PBEsol ΔSCF on HSE06 geometries predicts that a Si atom (bonded to 4 O at 1.58 to 1.66 Å; 4.4 Å from the defect's centre; 2.4 Å into the amorphous SiO2 from the interface at the N face (000-1) of GaN) at interstitial H (charge -1; 4.0 Å into the amorphous SiO2 from the interface at the N face (000-1) of GaN) in a stack of GaN with SiO₂ films on its polar faces (remark: atoms' shifts narrowly missed their lab check; one small model of the interface; atoms move off their sites; the frozen core made Si's shifts 12% too large in test molecules; not converged with the cell's size) has an initial-state Si 2p binding energy shift relative to the same atom in the defect-free structure of -0.40 eV.